Within HSE06 on r²SCAN+rVV10 geometries, a 5-layer stack of MoSe2 in AbA BcB AbA CaC AbA stacking (sites lettered from the bottom, anions in capitals) (remark: not checked against measurements) is found to have a vacuum-aligned CBM at fractional position 0.56 along Γ→K (top-side vacuum reference) of -3.915 eV, a layer 1 character of the conduction-band minimum (bottom layer = 1) of 5 %, a layer 2 character of the conduction-band minimum (bottom layer = 1) of 14 %, a layer 3 character of the conduction-band minimum (bottom layer = 1) of 31 %, a layer 4 character of the conduction-band minimum (bottom layer = 1) of 38 % and a layer 5 character of the conduction-band minimum (bottom layer = 1) of 13 %.